First-principles data

A random alloy of Co0.5Cr1.5B (space group I4/mcm) was studied in DFT-r2SCAN, where its mixing enthalpy ΔH$_{mix}$ equals 26.2 meV per atom, its interaction parameter of mixing Ω$_{mix}$ equals 0.210 eV per shared site, its net spin magnetic moment per atom equals 0.27 μ_B/atom, its mass per unit volume equals 7.10 g/cm³ and its relative excess volume V^E/V$_{Vegard}$ equals 1.7 %.

Within r²SCAN with HSE06 band edges, a Hf$_{\mathrm{i}}$ center in MgHf$_{2}$O$_{5}$ (space group Cmcm) (remark: further charges may be stable) is found to have an unpaired electron count at charge +4 of 0.00, an unpaired electron count at charge +3 of 1, an unpaired electron count at charge +2 of 0.00 and an unpaired electron count at charge +1 of 1.

C28H16Cu2F8N2O10 (space group P-1) was studied in r²SCAN+rVV10, where its area-normalized exfoliation energy equals 24.7 meV Å⁻², its exfoliation energy equals 36 meV per atom, its monolayer ionization energy equals 6.35 eV and its χ (monolayer) equals 4.57 eV.

The (100) face of NaHgPO$_{4}$ (space group Cmcm) (terminated by O over NaHgPO$_{2}$, from the bulk band edges) was studied in DFT-r2SCAN, where its electron affinity χ equals 4.84 eV.

Within r²SCAN with HSE06 band edges, Zr on Ta's site in B-Ta2O5 (space group C2/c) (in the growth that favours it most) is found to have a formation energy at the VBM for charge state +1 of 1.34 eV, a formation energy at the VBM for charge state 0 of 2.13 eV and a formation energy at the VBM for charge state -1 of 2.96 eV.

Within DFT-r2SCAN, the (100) face of Cu$_{2}$HgIn$_{2}$S$_{5}$ (space group Cm) (terminated by CuS over InS and, on the other side, terminated by HgS over In) is found to have an avg. surface energy γ$_{s}$ of 0.52 J/m^2 and a mean tensile surface stress τ (in-plane average) of -0.1 N/m.

S on Ge's site in diamond-cubic Ge (space group Fd-3m) was studied in DFT-HSE06 (remark: shallow levels aren't counted), where its max. stable charge state equals 2 e and its most negative stable charge state equals 0 e.

The (111) face of antiperovskite Co$_{3}$InN (terminated by half a layer of N over Co$_{3}$In) was studied in DFT-r2SCAN, where its surface energy γ equals 1.47 J/m^2.